According to DD-PBE0 on HSE06 geometries, N(P)-P(In) in zinc blende indium monophosphide in F4̄3m (charge +1, spin 1/2, about C3v symmetry, nucleus: In with 1 N at 2.21 Å and 3 P at 2.56 to 2.58 Å, 2.21 Å from the atom with the most spin, mean of 3 alike) (remark: this charge is never the stable one; the isotropic part lacks core polarization) has a Fermi contact hyperfine parameter a of ¹¹⁵In of -144 MHz and an anisotropic ¹¹⁵In hyperfine interaction constant b (A∥ = a + 2b) of -2.79 MHz.
At the PBEsol on HSE06 geometries level, In on Sn's site next to In on Sn's site in rutile SnO2 in P42/mnm (charge +1, spin 3/2, about C1 symmetry, nucleus: In with 6 O at 2.06 to 2.29 Å, part of the defect, 2.22 Å from the atom with the most spin) (remark: a lower, rearranged state exists; a state with opposed spins is lower; the ground state is unsure; not a gapped ground state in this method; the isotropic part lacks core polarization) shows a Fermi contact hyperfine parameter a of ¹¹⁵In of -45.4 MHz and an anisotropic ¹¹⁵In hyperfine interaction constant b (A∥ = a + 2b) of -0.63 MHz.
According to PBEsol on HSE06 geometries, the Be(In) defect in c-diindium trioxide (charge +1, spin 1, on the In site with 6 O at a mean 2.19 Å, about C1 symmetry, nucleus: In with 6 O at 2.11 to 2.25 Å, 2.25 Å from the atom with the most spin) (remark: a lower, rearranged state exists; the isotropic part lacks core polarization) has a Fermi contact hyperfine parameter a of ¹¹⁵In of -32.9 MHz and an anisotropic ¹¹⁵In hyperfine interaction constant b (A∥ = a + 2b) of -1.02 MHz.
At the hybrid DFT (HSE06) level, In on Ga's site next to a vacancy of Ga in wurtzite GaN in P63mc (charge -1, spin 1, about Cs symmetry, nucleus: In with 4 N at 2.04 to 2.19 Å, part of the defect, 4.57 Å from the atom with the most spin) (remark: the isotropic part lacks core polarization) shows a Fermi contact hyperfine parameter a of ¹¹⁵In of -17.8 MHz and an anisotropic ¹¹⁵In hyperfine interaction constant b (A∥ = a + 2b) of 0.95 MHz.